Task: estimate the scalar-relativistic r²SCAN result for a free pair of neutral tantalum and mercury atoms (lowest electronic state found).
Answer: gap from the lowest to the next electron configuration found with the atoms 1.6 Å apart 0.93 eV, gap from the lowest to the next electron configuration found with the atoms 1.8 Å apart 0.55 eV, gap from the lowest to the next electron configuration found with the atoms 2 Å apart 0.33 eV, gap from the lowest to the next electron configuration found with the atoms 2.2 Å apart 0.19 eV, gap from the lowest to the next electron configuration found with the atoms 2.4 Å apart 0.09 eV and gap from the lowest to the next electron configuration found with the atoms 2.8 Å apart 0.06 eV